{"compound": "Eu₃HgO", "space_group": "Pm3̄m", "method": "r2SCAN meta-GGA", "density [g/cm³]": 8.91, "energy above competing phases [meV/atom]": 18, "cohesive energy [eV/atom]": 3.42, "states at Fermi level [per eV per atom]": 1.24}
{"compound": "Rh₄Zn₃As", "space_group": "Im3̄m", "method": "r2SCAN+rVV10", "shear modulus [GPa]": 88, "Young's modulus [GPa]": 231}
{"compound": "(101̄0)-oriented gray selenium surface", "method": "r2SCAN+rVV10", "ionization potential [eV]": 5.33, "lab value": "Se (P3121): ionisation energy 6 eV (photoemission threshold)"}
{"compound": "Sc5SbTe5", "space_group": "Cm", "method": "rev-vdW-DF2", "energy of formation [eV per atom]": -1.20}
{"compound": "HfMoN", "space_group": "P4/nmm", "method": "r2SCAN meta-GGA", "shear modulus [GPa]": 157, "Young's modulus [GPa]": 395}
{"compound": "Dy6InS4", "space_group": "C2/m", "method": "r2SCAN meta-GGA", "volume [Å³ per atom]": 23.9}
{"compound": "Li₅TlCl₈", "space_group": "Cmmm", "method": "r2SCAN meta-GGA", "volume [Å³ per atom]": 20.2}
{"compound": "PtBe₄Al", "space_group": "F4̄3m", "method": "r2SCAN meta-GGA", "net moment [μB per atom]": 0.00}
{"compound": "SrMg₂As₂", "space_group": "P3̄m1", "method": "r2SCAN meta-GGA", "net moment [μB per atom]": 0.00}
{"compound": "SrCa₂P₂", "space_group": "P3̄m1", "method": "r2SCAN+rVV10", "volume [Å³ per atom]": 28.3}
{"compound": "AgGa₃As₂Se₂", "space_group": "Fmm2", "method": "r2SCAN meta-GGA", "net moment [μB per atom]": 0.00}
{"compound": "Sr₁₀MnRu₄O₂₀", "space_group": "I4/mmm", "method": "r2SCAN meta-GGA", "volume [Å³ per atom]": 13.6}